Formula	Symmetry	Method	Remark	Result
SrZrSi2O7	Cmcm, No. 63	rigid-ion Morse (force field)	without LO-TO splitting	highest zone-center phonon frequency 1050 cm-1
PbCd3SeS3	Cm, No. 8	LAK	-	mean electron effective mass 0.48 m_e
NbSnSSe3	P3m1	r²SCAN+rVV10	-	formation energy -0.59 eV/atom
barium platinum oxide Ba2PtO4	Pbam, No. 55	HSE06 hybrid DFT	-	computed smallest direct gap 2.397 eV